Within PBEsol, a neutral native N interstitial in indium gallium nitride (InGaN2) in Cm (36-atom supercell, elemental reference states) is found to have a defect formation energy of 3.18 eV.
Within LDA (VWN), the (010) surface of VWSi4 in Cmmm (7.8 Å film) is found to have a theoretical band gap of 0.00 eV.
Within WC, silver aluminum gallium oxide (Ag2AlGaO4) in P2/m is found to have a volume of 11.6 Å³ per atom.
Within PET-OMat-S (machine-learned potential), the (110) surface of zirconium titanium nitride (ZrTiN2) in P4/mmm (t_film = 8.9 Å) is found to have a surface energy of 1.04 J/m².
Cd4Te3Se in P-43m was studied in SevenNet-l3i5 (machine-learned potential), where its elastic Debye temperature equals 154.4 K.
A neutral Al-on-Ir antisite in Ir3Al in Pm-3m (32-atom cell, Ir-rich) was studied in LDA (remark: doubtful: it includes the strain energy of another functional's geometry), where its defect formation energy equals 0.32 eV.
Within LDA, the (010) surface of indium(II) selenide in Pnnm (t_film = 5.6 Å) (remark: doubtful) is found to have a surface energy of 0.47 J/m².
Within optB88-vdW, Si2GeSn in P3m1 is found to have a density of states within about 0.4 eV of the Fermi level of 0.078 states/eV per atom.
Within PET-MAD-S 1.6 (machine-learned potential), ZnSnAs2 in P3m1 is found to have an elastic constant C44 of 22.91 GPa, a Poisson's ratio (Hill average) of 0.269, a longitudinal speed of sound in a polycrystal of 4.192 km/s, a transverse speed of sound in a polycrystal of 2.358 km/s and an elastic Debye temperature of 265.5 K. Experiment gives ZnSnAs2 (I-42d) a transverse speed of sound of 2.49 km/s. Experiment gives ZnSnAs2 (chalcopyrite, I-42d) a Debye temperature of 271 K (calorimetric, 0 K value, low-temperature specific heat).
A neutral P vacancy (site 3 of 3) in tantalum niobium phosphide (TaNb3P4) in C2 (32-atom supercell, elemental reference states) was studied in PET-OMat-S+D3(BJ) (machine-learned potential), where its defect formation energy equals 4.63 eV.
K2BiSbO6 in R3 was studied in MACE-MPA-0 (machine-learned potential), where its shear modulus (Hill average) equals 27.93 GPa, its Young's modulus (Hill average) equals 72.80 GPa, its highest zone-centre vibration of the computed cell equals 575.1 cm⁻¹, its energy of mixing from KSbO3 and KBiO3 in the R-3 structure equals 7.82 meV/atom, its Poisson's ratio (Hill average) equals 0.303 and its longitudinal speed of sound in a polycrystal equals 4.459 km/s.
Within PBE, WReO6 in Fm-3m (remark: doubtful) is found to have a density of states within about 0.4 eV of the Fermi level of 0.149 states/eV per atom.